Computed values

## clean (0001) facet of Ru, HfI4 adsorbed on a full inhibitor layer of (dimethylamino)trimethylsilane (bound by SiMe3(NMe2) → SiC5H14N* + ½ H2; 1.9 per nm²), less one molecule per cell,, in-plane cell area 1.57 nm²
optB88-vdW//r2SCAN+rVV10 results
remark: not checked against measurements
non-dissociative adsorption energy (negative if bound): -4.28 eV

## low quartz (silica), Cu at an interstitial site (Cu_i)
DD-RSH-CAM results
remark: a lower state may be missing; less sure for a partly filled d or f shell; the host's gap may be too wide; this method missed its lab check
(2+/1+) CTL above the VBM: 4.50 eV
(2+/1+) CTL below the CBM: 6.43 eV
(1+/1−) CTL above the VBM: 8.61 eV
(1+/1−) CTL below the CBM: 2.31 eV

## atomic I adsorbed on Si-terminated Mo3Si(110)
rev-vdW-DF2 results
remark: this method missed its lab check
E_ads (negative if bound): -2.56 eV
E_f (vs. HI(g), H2(g)): -1.43 eV

## amorphous InGaZnO4, O atom (bonded to 2 In, 1 Ga and 1 Zn; 3.27 Å from the defect) at an O vacancy (charge +2; the missing O was bonded to 2 Ga and 1 Zn; nearest metals Ga at 2.3 Å, Zn at 2.4 Å, Ga at 2.4 Å, Ga at 3.1 Å and In at 3.5 Å)
r2SCAN meta-GGA results
remark: such values missed their lab check; a learned potential made the glass
¹⁷O quadrupolar coupling constant C_Q: -3.02 MHz
electric-field-gradient (EFG) asymmetry η: 0.53

## wurtzite-structure GaN containing 16.7 at.% magnesium and 16.7 at.% titanium relative to total cations, zero external stress, random alloy modelled by one Ga32Mg8Ti8N48 SQS
r2SCAN+rVV10 results
remark: not checked against measurements
thickness coupling coefficient kt²: 4.0 %

## alpha-Al2O3 (space group R-3c), Hf on Al's site, charge 0, spin 1/2, about C3 symmetry, nucleus: Al with 6 O at 1.84 to 1.97 Å, 3.62 Å from the atom with the most spin, mean of 3 alike
DD-PBE0 on HSE06 geometries results
remark: the isotropic part lacks core polarization
²⁷Al isotropic hyperfine coupling constant: 2.01 MHz
b(²⁷Al) = (A_∥ − A_iso)/2: 0.31 MHz

## polar orthorhombic (Pca21) HfO2, (011) orientation, -1% biaxial strain, uniform P reversal, polar ↔ spacer layer exchange
r2SCAN+rVV10 results
volume per cation site (TS): 32.91 Å^3
calculated band gap (at the transition state): 5.26 eV

## aluminum (111) surface, bare before adsorption, with 14.5 × 10¹⁴ Br atoms/cm² adsorbed, 0.83 nm² slab cell
r2SCAN+rVV10 results
remark: a rebuilt layer, which a real surface needn't reach
broken back-bond count per simulation cell: 26

## cubic Y2O3 (space group Ia-3), N on O's site, charge 0, spin 1/2, about C1 symmetry, nucleus: N with 4 Y at 2.29 to 2.42 Å, part of the defect and with the most spin
r2SCAN on HSE06 geometries results
remark: in a test radical the isotropic part was over 25% off the all-electron value
¹⁴N isotropic hyperfine coupling constant: 35.7 MHz
¹⁴N anisotropic hyperfine constant b (A∥ = a + 2b): 35.9 MHz

## Si_3≡Si• centre near the interface of SiO2 on Si0.75Ge0.25(001) strained to Si, 0.8 Å into the Si0.75Ge0.25 from interface 2, total charge -1, reaction: Si-H + H in a bond of the channel → bare Si + H2
HSE06 hybrid DFT results
remark: one path at one site in one model; the bonds that change differ from those named; this method missed its lab check
energy of the transition state relative to the neutral dangling bond alone, H2 in the gas and an electron at the conduction edge of Si0.75Ge0.25: 0.98 eV

## amorphous oxide of In and Zn in the atomic ratio 1:2, In atom (neighbours O at 2.06, 2.13, 2.18, 2.32 and 2.43 Å; nearest metal In at 3.18 Å; 6.34 Å from the defect) at an O vacancy (charge +1; the missing O was bonded to 1 In and 3 Zn; nearest metals Zn at 1.7 Å, In at 1.8 Å, Zn at 2.2 Å, Zn at 2.7 Å and In at 3.2 Å)
HSE06 on r2SCAN geometries results
remark: not checked against measurements; a learned potential made the glass; it may ionize in a larger cell; this method's Ga and In couplings were 30 to 70% too small in two measured radicals; the isotropic part lacks core polarization; this form is never the stable one in HSE06
isotropic hyperfine constant A_iso of ¹¹⁵In: 55.1 MHz
smallest-magnitude principal value of the ¹¹⁵In hyperfine tensor: 54.8 MHz
principal ¹¹⁵In hyperfine coupling constant of intermediate magnitude: 55.0 MHz
largest-magnitude eigenvalue of the In-115 hyperfine matrix: 55.5 MHz

## hydrogen-terminated Si(001)-2×1 surface, reaction GaCH3(g) + H* → GaH(CH3)* (insertion in a surface bond) at a surface Si atom, A_cell = 2.36 nm²
transition-state theory on RPBE//r2SCAN+rVV10 results
remark: not checked against measurements
log_10 r for barrier crossing from the gas phase (r in s⁻¹ per unoccupied site, p = 1 Torr, T = 400 °C): -4.1
log_10 r for barrier crossing from the gas phase (r in s⁻¹ per unoccupied site, p = 1 Torr, T = 600 °C): -2.6
log_10 r for barrier crossing from the gas phase (r in s⁻¹ per unoccupied site, p = 1 Torr, T = 800 °C): -1.6
log_10 r for barrier crossing from the gas phase (r in s⁻¹ per unoccupied site, p = 1 Torr, T = 1000 °C): -0.9